Calculated properties

- MgBe₂ZnSe₃S [Cm, monoclinic]: r2SCAN+D3(BJ)-ATM ε_s 8
- InAl₄P₃As₂ [Imm2, orthorhombic]: DFT-PBEsol ε_s 12
- trirutile MgTa₂O₆: DFT-PBEsol ε_s 32 [measured: static permittivity 28 (ceramic, 298 K)]
- BaTa2O6 [Pbam]: DFT-PBEsol ε_s 41 [measured: BaTa2O6 (phase not stated): static permittivity 22 (film)]